Al3PSbAs (Cm) | PET-OMAD-S (machine-learned potential) | enthalpy of formation -0.33 eV/atom
HfZrS2Se2 (P3m1), Cl substituting for S (next to 3 Hf), 1 in 8 | PET-OMat-S (machine-learned potential) (remark: doubtful: it includes the strain energy of another functional's geometry) | substitution energy -0.27 eV
NbW2TiO8 (Pmmm) | PBE | enthalpy of formation -2.27 eV/atom
(100)-oriented CuLaSb2 surface (P4/nmm), 4.4 Å slab | PBE | nearest-neighbor distance averaged over all atoms 2.792 angstrom | distance between the top and bottom atomic planes of the slab 3.599 angstrom | minimum atomic pair distance r_min 2.582 angstrom
CaZnCu4O6 (Pmm2) | PBE | average volume per atom 11.6 Å³ per atom
Ruddlesden-Popper Ba2PbO4 (I4/mmm), (001) surface, 6.6 Å film | optB88-vdW (remark: doubtful: it includes the strain energy of another functional's geometry) | γ_surf 0.85 J/m²
ZnGeP2 (P-4m2), S(P) defect, 1 out of 16 | PBEsol | substitution energy -0.06 eV
ilmenite-type TiZnO3 (R-3) | rigid-ion Morse (force field) | average volume per atom 10.4 Å³ per atom
HfO2, (100)-oriented slab, slab thickness of about 12 Å | HSE06@PBE | conduction band minimum below the vacuum level 2.99 eV
ordered W0.75Mo0.25O2 (Imm2) | r²SCAN (remark: doubtful: it includes the strain energy of another functional's geometry) | enthalpy of formation -2.05 eV/atom
(11-20)-oriented Ti surface (P6/mmm), 6.9 Å slab | EAM (force field) | γ_surf 1.17 J/m² [observed: Ti (phase not stated): mean surface energy = 1.7 J/m² (high temperature, printed temperature unit doubtful)]
ZrTiNTe2 (R3m), 2D form, layer count 1 | PBE+D3(BJ) | nearest-neighbor distance averaged over all atoms 2.478 angstrom | thickness t measured between outermost atomic centres 6.394 angstrom | a-axis lattice constant 3.372 angstrom